DFT results

| crystal | space group | case | method | remark | result |
|---|---|---|---|---|---|
| silicon(IV) selenide (SiSe$_{2}$) | Ibam | uniaxially strained by +0.75% along [100] | DFT-LDA | - | directionally averaged hole effective mass (harmonic mean) 1.481 m_0 |
| CsMg$_{4}$PAs$_{2}$ | P4/mmm | - | OFR2 | - | directionally averaged hole effective mass (harmonic mean) 1.080 m_0 |
| BaHfV$_{2}$O$_{8}$ | P$\bar{3}$m1 | - | optPBE-vdW | doubtful | directionally averaged hole effective mass (harmonic mean) 2.201 m_0 |
| C$_{6}$H$_{5}$BrN$_{2}$ | P$\bar{1}$ | - | r2SCAN+D4 | doubtful | directionally averaged hole effective mass (harmonic mean) 4.242 m_0 |
| LiGeBiS3 | P3m1 | - | r²SCAN | - | directionally averaged hole effective mass (harmonic mean) 1.088 m_0; VRH shear modulus G 15.16 GPa; modulus of elasticity (Hill average) 40.81 GPa; elastic constant C$_{11}$ 94.27 GPa; elastic constant C$_{12}$ 35.67 GPa |
| Y3GaO6 | R3 | - | GGA-PBEsol | doubtful | directionally averaged hole effective mass (harmonic mean) 2.664 m_0 |
| Be2ZnHg5S8 | C2 | - | SG4 | - | directionally averaged hole effective mass (harmonic mean) 0.262 m_0 |
| monoclinic Sr3Zn3SeTeS4 | C2 | - | r²SCAN | - | directionally averaged hole effective mass (harmonic mean) 0.678 m_0 |